Computed values

[hybrid DFT (HSE06)] Be2BrF3 (C2, No. 5): theoretical band gap = 7.1 eV
[hybrid DFT (HSE06)] NbSeCl (C2/m, No. 12): theoretical band gap = 0.0 eV
[GW (G₀W₀@r2SCAN)] Sb2(AsO4)(PO4) (Pm, No. 6), start: r²SCAN: theoretical band gap = 5.7 eV
[r2SCAN+rVV10] NaBP2O7 (P2/c, No. 13): theoretical band gap = 6.5 eV
[hybrid DFT (HSE06)] GaN4O4F7 (P1, No. 1): theoretical band gap = 4.9 eV
[r2SCAN+rVV10] ZnBr3Cl (P21/m, No. 11): theoretical band gap = 2.0 eV
[hybrid DFT (HSE06)] RbClF2 (R-3m): theoretical band gap = 5.4 eV
[hybrid DFT (HSE06)] CaGa4O7 (C2/c, No. 15): theoretical band gap = 4.5 eV